Computed values

compound; space group; system; theory; remark; result
amorphous indium zinc oxide with an atomic In:Zn ratio of 1:1; -; "Zn atom (bonded to 4 O; 3.52 Å from the defect) at an O vacancy with one H 2.2 Å away (charge -1; as H on metal; the missing O was bonded to 2 In and 1 Zn; the metals nearest to the vacant site are Zn at 1.7 Å, In at 1.7 Å, In at 1.9 Å, Zn at 3.1 Å and Zn at 3.5 Å)"; LAK on r2SCAN geometries; "such values missed their lab check; a learned potential made the glass; it may ionize in a larger cell; metals trap two of the electrons, and in HSE06 such forms are almost never as stable as charge +1"; ⁶⁷Zn quadrupolar coupling constant C_Q 44.0 MHz
substitution step from [NbO(C2H3O2)(OH)2(H2O)2] + C2H4O2 to [NbO(C2H3O2)(C2H4O2)(OH)2(H2O)] + H2O in water; -; ligand, in any protonation state: acetate; ωB97M-V/SMD//B3LYP-D4 with 12 explicit outer waters plus a DLPNO-CCSD(T) correction found without them; not checked against measurements, and ωB97M-V/SMD's mean absolute error on binding constants is 2.5 log units; log K at 25 °C -1.2
amorphous gallium zinc oxide with an atomic Ga:Zn ratio of 1:1; -; "Zn atom (bonded to 4 O; 3.53 Å from the defect) at interstitial H (charge -1; as a hydroxyl; nearest metals Zn at 2.4 Å, Zn at 2.5 Å, Ga at 2.6 Å, Ga at 2.7 Å and Zn at 2.7 Å)"; HSE06 on r2SCAN geometries; "such values missed their lab check; a learned potential made the glass; metals trap two of the electrons; includes a lasting rearrangement of the glass"; ⁶⁷Zn quadrupolar coupling constant C_Q 12.8 MHz
amorphous indium gallium oxide with an atomic In:Ga ratio of 1:1; -; O atom (neighbours In at 2.01 Å (which has 6 O), Ga at 2.02 Å (5 O), In at 2.26 Å (7 O), In at 2.29 Å (6 O)), pristine, quenched model 8, 1 eV broadening, energies calibrated against the measured ZnO peak; r2SCAN with half a core hole; "such values missed their lab check; a learned potential made the glass"; "O K-edge absorption onset at a cross section of 0.25 Mb 531.60 eV; O K-edge XAS centroid (528–548 eV) 538.85 eV; O K-edge XAS peak position (1st of 4 peaks) 533.3 eV; O K-edge NEXAFS peak energy (2nd peak out of 4) 535.9 eV; E_peak (O K-edge absorption, peak 3 of 4) 539.1 eV; oxygen K-edge absorption peak energy (4th of 4 peaks) 541.4 eV"
hexagonal GaN; -; Mg_{Ga}-F_{N} complex, charge 0, spin 1/2, about C1 symmetry, nucleus: Ga with 3 N at 1.95 to 1.96 Å, with the most spin; DFT-HSE06; "this charge is never the stable one; the isotropic part lacks core polarization"; "smallest-magnitude principal value of the ⁶⁹Ga hyperfine tensor 1969 MHz; intermediate-magnitude principal value of the ⁶⁹Ga hyperfine tensor 1969 MHz; ⁶⁹Ga A-tensor eigenvalue of largest magnitude 2245 MHz"
Ta; P4_2/mnm; interstitial C (C_{i}) diffusion; DFT-r2SCAN; this method missed its lab check on diffusivities; "migration barrier for 3D diffusion without ZPE correction 1.07 eV; ZPE-corrected migration barrier for 3D diffusion 1.04 eV"
reaction Ni(Me-amd)2* → Ni(CH3NC(CH3)NCH2)(Me-amd)* + H* on Ni/Si-terminated NiSi(111) precovered with 3.9 I per nm²; -; 1.54 nm² cell, Me-amd: N,N'-dimethylacetamidinate; harmonic transition-state theory on r2SCAN+rVV10//rev-vdW-DF2; "the same calculation in rev-vdW-DF2 missed its lab check on clean surfaces' barriers; the surface itself rearranges; the layer rearranges into a higher form than its reference, and a lower one may exist; an adsorbed state may be short-lived; it may split as it lands; the barrier may be far too high, as the path may not begin at the reactant's lowest pose; may be too fast, as any rise to the separated fragments isn't counted"; "log10 k_fwd (s⁻¹) at 200 °C 0.5; log10 k_fwd (s⁻¹) at 300 °C 2.6; log10 k_fwd (s⁻¹) at 400 °C 4.0"
a-Al2O3/a-InGaZn4O7 stack; -; "O atom (bonded to 3 Zn at 1.88 to 2.00 Å and 1 Sn at 2.24 Å; bonded to the added Sn; 6.1 Å into the amorphous InGaZn4O7 from the other interface) at Sn on Zn's site with added H (charge +1; 6.2 Å into the amorphous InGaZn4O7 from the interface) in a stack"; PBEsol ΔSCF on HSE06 geometries; "atoms' shifts narrowly missed their lab check; one small model of the interface; includes a wider rearrangement of the stack"; "O 1s binding energy shift relative to the average inside the defect-free amorphous InGaZn4O7 0.64 eV; initial-state component of the O 1s binding-energy shift, referenced to the average peak position inside the pristine a-InGaZn4O7 0.73 eV; screening contribution to the O 1s binding-energy shift with respect to the average inside the a-InGaZn4O7 without the defect -0.09 eV"
decomposition of chemisorbed or physisorbed CH3Br to surface-bound CH3 and Br on Hf/N-terminated HfN(100); -; -; rev-vdW-DF2; "this method missed its lab check; no saddle, as the path falls straight to the products; a reactant or product has no intact minimum"; apparent activation energy along the proposed path, relative to the reactant in the gas phase -0.71 eV
chlorinated α-Al2O3(0001) with 5.1 terminal Cl/nm² and 5.1 bridging OH/nm²; -; reaction O-H* + Zr(NMe2)4 → O-Zr(NMe2)3* + HNMe2 (first ligand exchange), A = 1.37 nm² per surface cell; ωB97M-V//r2SCAN+rVV10; "r2SCAN+rVV10 missed its lab check on barriers; a higher saddle may lie on the way; a lower path may exist"; "Ea (relative to an intermediate) 3.48 eV; transition-state energy relative to the separated reactants 0.73 eV; reverse activation barrier with an intermediate as starting state 2.79 eV"
sublimation Mn2(C4H14NSi2)4(s) → Mn2(C4H14NSi2)4(g) (C4H14NSi2 has SMILES C[SiH](C)[N-][SiH](C)C); -; molecular solid, space group: P-1, formula units per primitive cell: 1; PBE0-D4//rev-vdW-DF2; "the same calculation in rev-vdW-DF2 missed its lab check on differences between like compounds; the crystal's bond lengths may be wrong, to judge by measurements"; ΔH_sub(298 K) 148.8 kJ/mol
a Si dangling bond (backed by two N and one O) with added S near the interface of SiO2 on Si3N4; -; 0.7 Å into the amorphous Si3N4 from interface 2; HISS; "one site in one model; a lower structure may be missing; the same calculation in HSE06 missed its lab check"; 0/-1 CTL referenced to the VBM of amorphous Si3N4 2.37 eV
a-InGaZnO (In:Ga:Zn = 5:1:3); -; "H atom (of a hydroxyl; nearest O at 0.975 and 2.03 Å; its O has Zn at 2.20 Å (which has 5 O), In at 2.25 Å (6 O), In at 2.32 Å (5 O), In at 2.46 Å (6 O)) at interstitial H (charge +1; as a hydroxyl; nearest metals Zn at 2.6 Å, In at 2.6 Å, In at 2.7 Å, In at 2.7 Å and In at 2.8 Å)"; LAK on r2SCAN geometries; "such values missed their lab check, which had only other elements; a learned potential made the glass"; "²H quadrupolar coupling constant (C_Q) 0.263 MHz; asymmetry parameter of the nuclear quadrupole interaction 0.01"
Si(100)-(2×1), with one Br on each dimer atom; -; "surface Br atom (bonded to Al of the adsorbate; 2.8 Å above the adsorbate-free surface's top heavy atom) beside reacted AlMe2Cl (split into CH3AlBrCl (with Br from the slab, with no bond to the surface) and CH3 (on Si)), coverage 0.85 per nm²"; r2SCAN ΔSCF on r2SCAN+rVV10 geometries; "its lab check passed, but had no case like this; other products may be lower"; EB(Br 3d5/2) (adsorbate-free surface E_vac = 0, calibrated to one experimental line) 74.25 eV
tetragonal SrTiO3; I4/mcm; Os on Ti's site, charge +1, spin 3/2, about C1 symmetry, nucleus: O with 2 Ti at 1.87 to 2.04 Å and 2 Sr at 2.69 to 2.70 Å, 4.3 Å from the atom with the most spin; r2SCAN on HSE06 geometries; some of the distortion may be the host's own; "eQV_zz/h at the ¹⁷O nucleus -0.78 MHz; Voronoi atomic spin population ρ 0.008 electrons"
amorphous-phase HfSiO4; -; reaction Si-O + NH3 → Si-NH2 + H-O of one molecule with one Si-O bond, attack on the Si of an SiO4 unit at one 1.6 Å bond chosen for a low saddle point, leaving O shared by 2 Si with a bridging angle of 130°; r2SCAN on r2SCAN+rVV10 geometries; "barely checked against measurements; a learned potential made the glass; probably about 0.2 eV too low, to judge by coupled cluster on molecules; the search is unsure in glasses with a metal; the attacked bond doesn't fully break"; ΔE‡ (relative to the separated gas molecule and glass) 0.53 eV
Ta3N5; Cmcm; interstitial Fe; DD-RSH-CAM; "a lower state may be missing; this method missed its lab check on levels"; "zero-phonon transition energy for electron capture by the q = +3 defect 1.55 eV; Franck–Condon relaxation energy on electron trapping by the +3 charge state 0.50 eV; mean phonon energy Eph for capture of an electron by the +3 charge state 68 meV; Huang–Rhys factor S (lower bound, electron capture, q = +3) 7.4; classical CC-diagram barrier to nonradiative electron trapping by a defect of charge +3 0.55 eV; PL peak position for radiative electron capture by the +3 charge state 1.05 eV"
bare InP(110) following iodine adsorption, 12.2 × 10¹⁴ cm⁻² I added; -; surface area of 1.47 nm² per cell; r2SCAN+rVV10; "a lower structure may exist; a rebuilt layer, which a real surface needn't reach"; "mean Bader charge before modification of surface In bonded to 1 I of the added atoms 0.93 e; mean atoms-in-molecules (AIM) Bader charge after the modification for surface In having 1 added I in its coordination shell 0.99 e; mean d(In–P) of intact back bonds, pre-modification, surface In receiving 1 added I 2.563 Å; final mean length of surviving In–P back bonds at surface In coordinated by 1 added I 2.585 Å"
2H-AlN; -; Y_{Al}-Ti_{Al} complex, charge 0, spin 1/2, about Cs symmetry, nucleus: Y with 5 N at 2.16 to 2.90 Å, part of the defect, 3.14 Å from the atom with the most spin; DD-PBE0 on HSE06 geometries; -; Voronoi atomic spin population ρ 0.024 electrons
reaction Ru(acac)2(CO)2* + H* → Ru(acac)(CO)2* + Hacac* on Ru(10-15); -; Hacac: acetylacetone (enol), acac: acetylacetonate; optB88-vdW//rev-vdW-DF2; "the same calculation in rev-vdW-DF2 missed its lab check; a lower path, on which other bonds change too, may exist; the barrier may be far too high, as the path may not begin at the reactant's lowest pose; only an estimate, as no saddle converged"; ETS − EIS, with the reactants adsorbed separately as the initial state 0.89 eV
O interstitial in amorphous In-Ga-Zn-O (In:Ga:Zn = 1:4:1); -; averaged over sites; DD-PBE0 + transition-state theory with r2SCAN prefactors; "a learned potential made the glass; not checked against measurements; it may sooner change its charge at some sites; a lower hop is often missed; leaves out hops that are too fast for the theory, which lowers the mean"; "log10 of the lowest-barrier hop rate per second, charge -2, spare oxide ion moving on, at 100 °C 0.1; log10 of the lowest-barrier hop rate per second, charge -2, spare oxide ion moving on, at 250 °C 3.7; log10 of the lowest-barrier hop rate per second, charge -2, spare oxide ion moving on, at 400 °C 5.8"
a-InGaZnO (In:Ga:Zn = 4:1:1); -; "In atom (bonded to 5 O; to 4 O without the defect; 3.33 Å from the defect) at an O vacancy (charge +2; the missing O was bonded to 4 In; nearest metals In at 2.0 Å, In at 2.3 Å, In at 2.5 Å, In at 2.6 Å and In at 3.1 Å)"; LAK on r2SCAN geometries; "such values missed their lab check, which had only other elements; a learned potential made the glass; includes a lasting rearrangement of the glass"; ¹¹⁵In C_Q -168 MHz
dissociation of adsorbed CH3CH(CH3)OH into adsorbed CH3CH(CH3)O and H on F-precovered Rh(111) (9.9 F atoms per nm²); -; in-plane cell area 1.01 nm²; harmonic transition-state theory on RPBE//rev-vdW-DF2; "any barrier to entering the layer is left out; may be too fast, as any rise to the separated fragments isn't counted"; log10(sr) at 300 °C, with sr the reactive sticking coefficient without blocking by the layer -15.4
GaAlAs2 (P-4m2) with Cd on 3.12% of the Al sites (3.4×10²⁰ cm⁻³); -; ordered alloy, periodic array of neutral dopants, at the undoped r2SCAN lattice, no spin-orbit coupling; DFT-r2SCAN; not checked against measurements; free holes per dopant 1